compound; space group; system; functional; remark; result
clean InAs(110); -; neutral Ge atom on In's site, 1.57 nm² cell; HSE06-D3(BJ)//r2SCAN+rVV10; r2SCAN+rVV10 missed its lab check; "segregation energy from the sixth atomic layer to the top atomic layer (negative if favourable) -0.58 eV; segregation energy from the sixth atomic layer to the second atomic layer (negative if favourable) -0.15 eV; segregation energy from the sixth atomic layer to the third atomic layer (negative if favourable) -0.08 eV; segregation energy from the sixth atomic layer to the fourth atomic layer (negative if favourable) -0.01 eV"
pristine m-ZrO₂(-111); -; ordered monolayer of the thiol C7H8S (R-SH → RS* + H*, R = benzyl, H* on a surface anion), 4.51 molecules per nm², 2 per cell; rev-vdW-DF2; "this kind of calculation missed its lab check; such tilts were far too large; protons moved, so the layer isn't quite the equation's product"; mean tilt of the tails from the surface normal 18 degrees
clean (110) surface of tungsten; -; "Br atom (in Br2Ti; bonded to Ti, and to W of the surface; one of 2 alike) of reacted TiBr4 (split into Br2Ti (on W) and 2 × Br (on W)), coverage 0.88 per nm²"; r2SCAN ΔSCF on r2SCAN+rVV10 geometries; "not checked against measurements; other products may be lower"; "core-level Br 3d5/2 binding-energy shift (relative to Br bonded to Ti in gaseous TiBr4, after adding the adsorbate-free surface's work function) -1.81 eV; initial-state part of the Br 3d5/2 shift (relative to Br bonded to Ti in gaseous TiBr4, after adding the adsorbate-free surface's work function) 0.36 eV; final-state (screening) part of the Br 3d5/2 shift (relative to Br bonded to Ti in gaseous TiBr4, after adding the adsorbate-free surface's work function) -2.17 eV"
zinc-blende gallium monoarsenide; -; complex of a silicon atom occupying an arsenic lattice site and lithium at an interstitial site (Si_As–Liᵢ), charge 0, C3v symmetry, local vibrational mode: the 2nd highest of 4, shared by the defect's Si and Li, 2-fold degenerate; r²SCAN; -; "share of the mode's kinetic energy (on the defect's Li) 0.70; share of the mode's kinetic energy (on the defect's Si) 0.16; share of the mode's kinetic energy (on a Ga 2.41 Å from the defect's Si, the higher in share of 2 such) 0.02; share of the mode's kinetic energy (on a Ga 2.41 Å from the defect's Si, the lower in share of 2 such) 0.02"
non-crystalline WO₃; -; reaction W-O + H2O → W-OH + H-O of one molecule with one W-O bond, mean over 3 typical bonds; r2SCAN+rVV10; "barely checked against measurements; a learned potential made the glass; its cells are open ones, with large voids; probably about 0.2 eV too low, to judge by coupled cluster on molecules; the search is unsure in glasses with a metal; at some sites the attacked bond doesn't fully break; at some sites a higher saddle may lie on the way"; transition-state energy (relative to the free gas and the empty glass) 0.39 eV
CH* dissociation to C* and H* on NiAl(100) terminated by Al; -; -; harmonic transition-state theory on optB88-vdW//rev-vdW-DF2; the same calculation in rev-vdW-DF2 missed its lab check on barriers; "log10 of the forward rate constant in s⁻¹ (200 °C) -1.5; log10 of the forward rate constant in s⁻¹ (300 °C) 1.1; log10 of the forward rate constant in s⁻¹ (400 °C) 2.9; log10 of the backward rate constant in s⁻¹ (300 °C, per site at unit coverages) -1.1"
orthorhombic Pca21 ZrO₂ in which Al atoms clustered next to one another take 12.5% of the metal sites and 3.12% of the O atoms are removed to balance the charge; -; stress-free, Zr28Al4O62 cell, single domain, axis 1 the long one and 3 along the polarization as counted from fluorite; r²SCAN; not checked against measurements; "elastic constant C11 272 GPa; elastic constant C22 346 GPa; elastic constant C33 356 GPa; elastic constant C23 104 GPa; elastic constant C13 73 GPa; elastic constant C12 105 GPa"
fluorinated bixbyite In2O3(111), with 3.4 F per nm²; -; ligand transfer F* + Zn(CH3)2 → CH3* + ZnF(CH3), which hands CH3 to a top In atom (originally bonded to 3 O and 3 F), 1.78 nm² cell; HSE06-D3(BJ)//r2SCAN+rVV10; not checked against measurements; "reaction energy (from the separated reactants to the separated products) 0.78 eV; reaction energy (from the separated reactants to the adsorbed products, before desorption) -0.71 eV; desorption energy of the gaseous product 1.49 eV"
the aqueous cleavage of the Si-N bond of SiH(OH)2-NHSiH3 (a cluster model of silicon nitride) by HF with HCl; -; 3 further explicit waters, etchant at 1 mol/L, its parts already together, associative path; ωB97M-V/C-PCM//B3LYP-D4; this method missed its lab check; "Gibbs energy of the reactant complex relative to the separated reactants (25 °C) -0.6 kJ/mol; Gibbs energy of the first transition state relative to the separated reactants (Si-F forms and H transfer, 25 °C) 17.8 kJ/mol; Gibbs energy of the intermediate relative to the separated reactants (adduct, 25 °C) -24.4 kJ/mol; Gibbs energy of the second transition state relative to the separated reactants (Si-N breaks, 25 °C) -23.4 kJ/mol; Gibbs energy of the product complex relative to the separated reactants (25 °C) -85.7 kJ/mol"
pristine bixbyite Sc₂O₃(111) surface; -; reaction Sc(CH3COO)2* + CH3COOH(g) → Sc(CH3COO)3* + H* (on O) at a top Sc atom (originally bonded to 5 O), 1.67 nm² cell; r2SCAN+rVV10; "not checked against measurements; a state may be metastable"; reaction energy of the ligand's uptake -1.97 eV
SrTiO₃-based perovskite alloy with 3 Nd on the Sr sublattice and 3 Al on the Ti sublattice per 8 formula units; -; one quasi-random cell, stress-free, space group P1, pseudocubic axes a ≤ b ≤ c; r2SCAN+rVV10; "not checked against measurements; omits the quantum motion that keeps real SrTiO3 non-polar; includes local shifts around the defects"; "mean polar displacement of Ti along a 0.001 Å; mean polar displacement of Ti along b 0.003 Å; mean polar displacement of Ti along c 0.008 Å"
diamond cubic Si; Fd-3m; Au on Si's site next to Sn on Si's site, net spin 1 μB at charge 0 and 0 μB at charge -1; HISS; -; "mass-weighted displacement ΔQ between the charge states (0/-1) 2.47 amu^½ Å; largest displacement of an atom between the charge states (0/-1) 0.13 Å"
the third transition state in the aqueous cleavage of the Si-Si bond of SiH(SiH3)2-SiH3 (a cluster model of silicon) by OH⁻; -; "2 further explicit waters, etchant at 1 mol/L, associative path; at this point: H transfer"; ωB97M-V/SMD//B3LYP-D4; -; "intrinsic atomic orbital charge on the central Si 0.69 e; intrinsic atomic orbital charge on the leaving Si -0.03 e"
β-trisilicon tetranitride; P6₃/m; complex of a carbon atom occupying a silicon lattice site and a germanium atom occupying a silicon lattice site (CSi–GeSi), charge +1, spin 1/2, about C1 symmetry, nucleus: Ge with 4 N at 1.80 to 1.90 Å, part of the defect, 3.34 Å from the atom with the most spin; HSE; -; "quadrupole coupling eQVzz/h of ⁷³Ge -26.5 MHz; field-gradient asymmetry η 0.66; net spin on the atom (in its Voronoi cell) -0.001 electrons; net p spin on the atom (in its PAW sphere) -0.001 electrons"
OH-terminated MgO(111) (initial bridging hydroxyl density 13.1 nm⁻²) with HCl adsorbed at a coverage of 4.4 nm⁻²; -; removal of one surface atom as H2O(g), 0.92 nm² cell; HSE06//r2SCAN+rVV10; "not checked against measurements; a rebuilt layer, which a real surface needn't reach; an upper bound"; removal energy (at the easiest site found, with any ligands taken from the surface) 0.71 eV
amorphous 5:1:3 indium-gallium-zinc oxide; -; "O atom (bonded to 4 In; 2.78 Å from the defect) (the lower in coupling of 2 such) at an O vacancy (charge 0; the missing O was bonded to 4 In; nearest metals In at 1.8 Å, In at 1.9 Å, In at 1.9 Å, In at 3.6 Å and In at 3.7 Å)"; r²SCAN; "such values missed their lab check; a learned potential made the glass"; "quadrupole coupling C_Q of ¹⁷O -2.70 MHz; field-gradient asymmetry η 0.85"